A C–vacancy defect pair (CO–VO) in cubic indium sesquioxide (charge +1, spin 1/2, about C1 symmetry, nucleus: In with 5 O at 2.18 to 2.26 Å and 1 C at 2.21 Å, 2.21 Å from the atom with the most spin) was studied in DD-PBE0 on HSE06 geometries (remark: this charge is never the stable one; the isotropic part lacks core polarization), where its ¹¹⁵In isotropic hyperfine constant equals -73.7 MHz and its anisotropic ¹¹⁵In hyperfine interaction constant b (A∥ = a + 2b) equals 7.81 MHz.

A Sn–Zn defect pair (SnIn–ZnGa) in monoclinic indium gallium zinc oxide (InGaZnO4) in P2/m, monoclinic (Ga and Zn ordered in rows, charge +1, spin 1/2, on the In site with 6 O at a mean 2.19 Å, about Cs symmetry, nucleus: In with 6 O at 2.15 to 2.25 Å, 3.14 Å from the atom with the most spin) was studied in HSE06 (remark: the isotropic part lacks core polarization), where its ¹¹⁵In isotropic hyperfine constant equals -13.4 MHz and its anisotropic ¹¹⁵In hyperfine interaction constant b (A∥ = a + 2b) equals -0.42 MHz.